Q: What does r²SCAN give for the (100) surface of CaIrO4 in P21 (ending in O over O and CaIr)?
A: The outer atoms move out from slab middle (O) is -0.54 Å.

Q: What does r²SCAN give for the (31-2) surface of SrRuO3 in C2/m (ending in SrRuO3 over SrRuO3)?
A: The outer atoms move out from slab middle (Sr) is 0.10 Å and the outer atoms move out from slab middle (Ru) is -0.20 Å.

Q: What does r²SCAN+rVV10 give for orthorhombic AuIn4S3(001) surface in #59 (In termination above Au)?
A: The outer atoms move out from slab middle (In) is -0.74 Å.

Q: What does r²SCAN give for cubic Y3AlN(110) surface in #221 (half a plane of Y termination above YAlN)?
A: The outer atoms move out from slab middle (Y) is -0.30 Å.

Q: What does r²SCAN give for the (100) surface of Ag2PdSnF8 in P-1 (ending in Ag over F)?
A: The outer atoms move out from slab middle (Ag) is -0.69 Å.

Q: What does r²SCAN give for Remeika phase La3Rh4Sn13(110) surface (half a plane of Rh2Sn termination above 3 Sn)?
A: The outer atoms move out from slab middle (Rh) is -0.55 Å and the outer atoms move out from slab middle (Sn) is -0.61 Å.

Task: estimate the r²SCAN+rVV10 result for the (111) surface of rock-salt YSb in Fm-3m (ending in half a plane of Y over Sb).
Answer: outer atoms move out from slab middle (Y) -0.54 Å

Task: estimate the r²SCAN result for tetragonal NiIr(101) surface in #141 (Ni termination above Ir).
Answer: outer atoms move out from slab middle (Ni) -0.11 Å